Computed values

Within HSEsol, a two-dimensional crystal of Sn2PtSe6 in P-31m (layer count 4) is found to have an electron affinity of 4.65 eV.
Within optB86b-vdW, LiTlCl4 in C2/m (remark: doubtful) is found to have a hole mass (harmonic mean over directions) of 3.840 m_e.
A Te-on-Se substitution (site 3 of 7) in Cd5Zn2Se7 in R3m (sublattice concentration 1/21) was studied in HSE06, where its substitution energy equals 0.31 eV.
Within AM05, Mg4YPt2 in P42/mnm is found to have a density of states within about 0.4 eV of the Fermi level of 0.534 states/eV per atom.
A Pd-on-Cu substitution in stannite-type Cu2CdGeTe4 (sublattice concentration 1/8) was studied in HSE06 (remark: doubtful: it includes the strain energy of another functional's geometry), where its substitution energy equals 0.48 eV.
Pb substituting for Ru in RuAl2 in I4/mmm (4.17% Pb) was studied in PBEsol (remark: doubtful), where its net spin moment of the cell equals 0.000 μB.
LiSn3BiTe5 in R3m was studied in LAK (remark: doubtful: it includes the strain energy of another functional's geometry), where its formation energy equals -0.27 eV per atom.
Within MACE-MPA-0 (machine-learned potential), a Cu-on-Pd substitution in ZrPd2Au in I4/mmm (sublattice concentration 1/16) is found to have a substitution energy of 0.99 eV.